Computed values

Calculations on a neutral Sb interstitial in Al8P6AsSb (space group Amm2) (32-atom cell) with HSE06 yield a theoretical gap between the highest occupied and lowest unoccupied levels of 0.000 eV.

Calculations on a neutral Ge vacancy (site 2 of 3) in Sn2Ge3SSe4 (space group Cm) (30-atom cell) with PBEsol yield a theoretical gap between the highest occupied and lowest unoccupied levels of 0.000 eV.

With DD-RSH-CAM, we obtain for Sb at the Te position (SbTe) (4-fold site) in Ca2NiTe4O10Cl2 (space group P-1, No. 2) (on 1 of 8 sublattice sites) a theoretical gap between the highest occupied and lowest unoccupied levels of 2.436 eV, a total spin magnetic moment of the cell of 3 Bohr magnetons and a largest local magnetic moment (spin contribution) of 1.838 Bohr magnetons.

Calculations on Tl at the Pb position (TlPb) (site 2 of 2) in Pb3CdTe4 (space group Cmmm, No. 65) (on 1 of 12 sublattice sites) with optB88-vdW yield a theoretical gap between the highest occupied and lowest unoccupied levels of 0.000 eV.

Calculations on Mn at the Pt position (MnPt) in pyrite-type platinum pernitride (Mn doping level: 25%) with PBEsol yield a theoretical gap between the highest occupied and lowest unoccupied levels of 0.038 eV and a theoretical largest spacing between adjacent energy levels near the Fermi level of 0.261 eV.

With HSE12, we obtain for Se substituting for At in K2LaO6At (space group Fm-3m) (1 in 4) a theoretical gap between the highest occupied and lowest unoccupied levels of 1.364 eV, a total spin magnetic moment of the cell of 1 Bohr magnetons and a largest local magnetic moment (spin contribution) of 0.150 Bohr magnetons.

With B3PW91, we obtain for Sn at the Sb position (SnSb) (site 1 of 4) in ordered AlP0.125As0.375Sb0.5 (space group R3m, No. 160) (Sn doping level: 25%) a theoretical gap between the highest occupied and lowest unoccupied levels of 0.000 eV.

Calculations on Cl at the Se position (ClSe) in Sn3SeTe2 (space group P-3m1, No. 164) (on 1 of 4 sublattice sites) with r2SCAN+rVV10 (remark: doubtful: the moment doesn't fit the electron count, so bands are partly filled on this k-mesh) yield a theoretical gap between the highest occupied and lowest unoccupied levels of 0.000 eV.

With PBEsol, we obtain for Te substituting for Se (site 2 of 5) in Cd2Hg8S5Se5 (space group P1) (1 in 10) a theoretical gap between the highest occupied and lowest unoccupied levels of 0.000 eV.

Calculations on a neutral Ge-site vacancy (VGe) (site 4 of 4) in ordered Sn0.125Ge0.875 (space group P-4m2, No. 115) (32-atom simulation cell) with HSE06 yield a theoretical gap between the highest occupied and lowest unoccupied levels of 0.000 eV.

With WC, we obtain for AuCr4GaS8 (space group F-43m, No. 216) (remark: not the ground state) a theoretical gap between the highest occupied and lowest unoccupied levels of 0.000 eV.

Calculations on a neutral Sb vacancy (site 3 of 4) in FeNiSb6 (space group C2/m) (32-atom cell) with HSE06 yield a theoretical gap between the highest occupied and lowest unoccupied levels of 0.000 eV.